When a C atom (bonded to 3 H and N; one of 4 alike) of intact adsorbed Zr(NEtMe)4 on amorphous Al2O3 with 7.2 OH per nm² (coverage 0.45 per nm²) is calculated with r2SCAN+rVV10 (remark: one small patch, and a learned potential made the glass; the surface is metastable, as it has a lower form; at best metastable, as a reacted form is lower; a bond of the surface opens), the smallest bonded C–H distance is 1.09 angstrom, the longest C–H bond is 1.10 angstrom, the C–N bond length is 1.48 angstrom and the height z (z = 0 at the top heavy atom of the adsorbate-free surface) is 0.5 angstrom.
When a C atom (in C5H7CuO2; bonded to 3 H and C; one of 2 alike) of the adsorbed product of the step Cu(acac)2 → Cu(acac)* + acac* on clean Al(111) (at a coverage of 0.91/nm²) is calculated with r2SCAN+rVV10 (remark: the product may have lower forms), the smallest bonded C–H distance is 1.09 angstrom, the longest C–H bond is 1.10 angstrom, the interatomic distance between bonded C atoms is 1.49 angstrom and the height z (z = 0 at the top heavy atom of the adsorbate-free surface) is 3.5 angstrom.
When a C atom (bonded to 3 H and O; one of 4 alike) of intact adsorbed Hf(OMe)4 on hydroxylated monoclinic ZrO2(-111), with 4.5 bridging OH per nm² (coverage 0.75 per nm²) is calculated with r2SCAN+rVV10 (remark: a bond of the surface opens), the smallest bonded C–H distance is 1.09 angstrom, the longest C–H bond is 1.10 angstrom, the C–O bond length is 1.40 angstrom and the height z (z = 0 at the top heavy atom of the adsorbate-free surface) is 4.0 angstrom.
When a C atom (in C8H25N4Ti; bonded to 3 H and N; one of 8 alike) of reacted Ti(NMe2)4 (turned into C8H25N4Ti (with H from the slab, on O)) on β-Si3N4 (0001) facet functionalized with OH at 6.0/nm² and NH at 6.0/nm² (at a coverage of 0.67/nm²) is calculated with r2SCAN+rVV10 (remark: the surface is metastable, as it has a lower form; other products may be lower), the smallest bonded C–H distance is 1.09 angstrom, the longest C–H bond is 1.10 angstrom, the C–N bond length is 1.44 angstrom and the height z (z = 0 at the top heavy atom of the adsorbate-free surface) is 2.7 angstrom.